Calculated properties

ωB97M-V/SMD//B3LYP-D4 run on first transition state in the aqueous cleavage of the B-O bond of B(OH)2-OSi(OH)3 (a cluster model of borosilicate glass) by OH⁻, 1 further explicit water, etchant at 1 mol/L, associative path; at this point: B-O forms and 2 H transfers finished: bond order (Wiberg) of the B–O linkage to the departing fragment = 0.80, IAO partial charge of the central B = 0.90 e, leaving O atom charge (IAO) = -0.93 e, Wiberg bond order (WBO) of the forming boron–oxygen bond = 0.56